Simulation summary

a Ge dangling bond (backed by two Ge and one O) with added NH2 near the interface of GeO2 on Ge(001), 0.8 Å into the Ge from interface 1
functional: HISS
remark: one site in one model; shallow levels aren't counted; a lower structure may be missing; the passivant also bonds to other atoms; its depth differs with its charge
stable charge q for EV ≤ EF ≤ EC of Ge: 0.00 e

interstitial H near the interface of pseudomorphic Ge on Si(001), 6.8 Å into the Si from interface 1, bonded to 2 Si at charge +1, bonded to 1 Si at charge -1
functional: HSE
remark: one site in one model; shallow levels aren't counted
stable charge q for EV ≤ EF ≤ EC of Ge: -1 e